Simulation summary

Al6Ni5Fe (space group Cmmm)
functional: DFT (r2SCAN)
bulk modulus: 171 GPa

Al2Ba (space group Fd-3m)
functional: DFT (r2SCAN)
bulk modulus: 44 GPa

C17H13FO2 (space group P-1)
functional: r2SCAN+rVV10
bulk modulus: 14 GPa

Fe2Ir (space group C2/m)
functional: DFT (r2SCAN)
bulk modulus: 212 GPa

Ga4Pd2RhBa (space group R-3m)
functional: DFT (r2SCAN)
bulk modulus: 83 GPa

TiFeBiSrO6 (space group R3)
functional: r2SCAN+U
bulk modulus: 122 GPa

Sr2Cu(HSeO3)2(SeO3)2 (space group P-1)
functional: DFT (r2SCAN)
bulk modulus: 39 GPa

Ca2MgIn (space group Cmcm)
functional: DFT (r2SCAN)
bulk modulus: 33 GPa

Mo2Sb3 (space group C2/m)
functional: DFT (r2SCAN)
bulk modulus: 111 GPa

Y4GeSi3 (space group Pmm2)
functional: DFT (r2SCAN)
bulk modulus: 91 GPa

sinnerite (Cu6As4S9)
functional: DFT (r2SCAN)
bulk modulus: 65 GPa

Rh2NiW (space group Pmmn)
functional: DFT (r2SCAN)
bulk modulus: 294 GPa

ZnCu2Ca5 (space group I4/mcm)
functional: DFT (r2SCAN)
bulk modulus: 31 GPa

AlWSi (space group Fdd2)
functional: DFT (r2SCAN)
bulk modulus: 205 GPa

N8H20P4O12 (space group P-1)
functional: r2SCAN+rVV10
bulk modulus: 26 GPa

Mo5B3 (space group I4/mcm)
functional: DFT (r2SCAN)
bulk modulus: 310 GPa

Li2AuBi (space group F-43m)
functional: DFT (r2SCAN)
bulk modulus: 53 GPa

AgPdGaO4 (space group Imma)
functional: DFT (r2SCAN)
bulk modulus: 163 GPa

AlCr2C (space group R3m)
functional: DFT (r2SCAN)
bulk modulus: 169 GPa
measured: AlCr2C (P63/mmc): bulk modulus 138 GPa (sound velocities)

Sc6CO2N2 (space group C2/m)
functional: DFT (r2SCAN)
bulk modulus: 161 GPa

MnCsSe2 (space group C2/c)
functional: r2SCAN+rVV10
bulk modulus: 16 GPa

SnZnMg5 (space group P4/mmm)
functional: DFT (r2SCAN)
bulk modulus: 47 GPa

AgCa2Si3 (space group Fddd)
functional: DFT (r2SCAN)
bulk modulus: 68 GPa

InCuTeO6 (space group P42nm)
functional: DFT (r2SCAN)
bulk modulus: 180 GPa

Ga2CuMg (space group Cmcm)
functional: DFT (r2SCAN)
bulk modulus: 85 GPa

ScLa2S3 (space group P-3m1)
functional: DFT (r2SCAN)
bulk modulus: 89 GPa

Y2AgIn3 (space group Pmm2)
functional: DFT (r2SCAN)
bulk modulus: 69 GPa

InSr3P3 (space group Cmce)
functional: r2SCAN+rVV10
bulk modulus: 50 GPa

Ga3Zr2 (space group Fdd2)
functional: DFT (r2SCAN)
bulk modulus: 122 GPa

U2BaTe5 (space group I4/mcm)
functional: r2SCAN+rVV10
bulk modulus: 42 GPa

C4H12N2O8P2Zn2 (space group P-1)
functional: r2SCAN+rVV10
bulk modulus: 35 GPa

anorpiment (As2S3) (space group P-1)
functional: r2SCAN+rVV10
bulk modulus: 18 GPa
measured: As2S3 (amorphous): bulk modulus 13 GPa